Computed values

RbAgBe2F6 (C2/c) by r²SCAN + SOC -> valence spin splitting 0.00 meV, valence spin splitting coefficient α 0.00 eV Å, conduction spin splitting 0.00 meV, conduction spin splitting coefficient α 0.00 eV Å
BiCdSe2Cl (C2/m) by r²SCAN + SOC -> valence spin splitting 0.00 meV, valence spin splitting coefficient α 0.00 eV Å, conduction spin splitting 0.00 meV, conduction spin splitting coefficient α 0.00 eV Å
C8H2O4F4·2H2O (P21/c) by r²SCAN + SOC -> valence spin splitting 0.00 meV, valence spin splitting coefficient α 0.00 eV Å, conduction spin splitting 0.00 meV, conduction spin splitting coefficient α 0.00 eV Å
Rb2SnTe5 (I4/mcm) by r²SCAN + SOC -> valence spin splitting 0.00 meV, valence spin splitting coefficient α 0.00 eV Å, conduction spin splitting 0.00 meV, conduction spin splitting coefficient α 0.00 eV Å
BPS4 (I222) by r²SCAN + SOC -> valence spin splitting 0.00 meV, conduction spin splitting 1 meV
PbHfS3 (Pnma) by r²SCAN + SOC -> valence spin splitting 0.00 meV, valence spin splitting coefficient α 0.00 eV Å, conduction spin splitting 0.00 meV, conduction spin splitting coefficient α 0.00 eV Å
pyrochlore Y2Ge2O7 by r²SCAN + SOC -> valence spin splitting 0.00 meV, valence spin splitting coefficient α 0.00 eV Å, conduction spin splitting 0.00 meV, conduction spin splitting coefficient α 0.00 eV Å
MgGaAlTe2Se2 (C2) by r²SCAN + SOC -> valence spin splitting 0.00 meV, valence spin splitting coefficient α 0.11 eV Å, conduction spin splitting 0.00 meV, conduction spin splitting coefficient α 0.18 eV Å
C19H14O2 (P-1) by r²SCAN + SOC -> valence spin splitting 0.00 meV, valence spin splitting coefficient α 0.00 eV Å, conduction spin splitting 0.00 meV, conduction spin splitting coefficient α 0.00 eV Å
C4H2Cl2N2S (P21/c) by r²SCAN + SOC -> valence spin splitting 0.00 meV, valence spin splitting coefficient α 0.00 eV Å, conduction spin splitting 0.00 meV, conduction spin splitting coefficient α 0.00 eV Å
Rb2CaBe2S4 (C2/m) by r²SCAN + SOC -> valence spin splitting 0.00 meV, valence spin splitting coefficient α 0.00 eV Å, conduction spin splitting 0.00 meV, conduction spin splitting coefficient α 0.00 eV Å
Sr4HgF10 (I4/m) by r²SCAN + SOC -> valence spin splitting 0.00 meV, valence spin splitting coefficient α 0.00 eV Å, conduction spin splitting 0.00 meV, conduction spin splitting coefficient α 0.00 eV Å
RbAg2AsSe4 (I222) by r²SCAN + SOC -> valence spin splitting 0.00 meV, valence spin splitting coefficient α 0.09 eV Å, conduction spin splitting 0.00 meV, conduction spin splitting coefficient α 0.10 eV Å
Pb9As4S15 (R3m) by r²SCAN + SOC -> valence spin splitting 4 meV, conduction spin splitting 190 meV, conduction spin splitting coefficient α 0.41 eV Å
tilasite (CaMg(AsO4)F) by r²SCAN + SOC -> valence spin splitting 0.00 meV, valence spin splitting coefficient α 0.00 eV Å, conduction spin splitting 0.00 meV, conduction spin splitting coefficient α 0.00 eV Å
BaSrAuP (F-43m) by r²SCAN + SOC -> valence spin splitting 0.00 meV, conduction spin splitting 1 meV
K2Ag2GeBr6 (C2/m) by r²SCAN + SOC -> valence spin splitting 0.00 meV, valence spin splitting coefficient α 0.00 eV Å, conduction spin splitting 0.00 meV, conduction spin splitting coefficient α 0.00 eV Å
PbCdZnO4 (Imma) by r²SCAN + SOC -> valence spin splitting 0.00 meV, valence spin splitting coefficient α 0.00 eV Å, conduction spin splitting 0.00 meV, conduction spin splitting coefficient α 0.00 eV Å
Ba2ScO3F (I4mm) by r²SCAN + SOC -> valence spin splitting 0.00 meV, conduction spin splitting 0.00 meV
PtSnSe (P213) by r²SCAN + SOC -> valence spin splitting 130 meV, conduction spin splitting 14 meV
Li3AlSb2 (Ibam) by r²SCAN + SOC -> valence spin splitting 0.00 meV, valence spin splitting coefficient α 0.00 eV Å, conduction spin splitting 0.00 meV, conduction spin splitting coefficient α 0.00 eV Å
BaSr3Si2 (Pmc21) by r²SCAN + SOC -> valence spin splitting 0.00 meV, valence spin splitting coefficient α 0.08 eV Å, conduction spin splitting 0.00 meV, conduction spin splitting coefficient α 0.07 eV Å
C15H9NO6 (P-1) by r²SCAN + SOC -> valence spin splitting 0.00 meV, valence spin splitting coefficient α 0.00 eV Å, conduction spin splitting 0.00 meV, conduction spin splitting coefficient α 0.00 eV Å
Na3MoO4Cl (P4/nmm) by r²SCAN + SOC -> valence spin splitting 0.00 meV, valence spin splitting coefficient α 0.00 eV Å, conduction spin splitting 0.00 meV, conduction spin splitting coefficient α 0.00 eV Å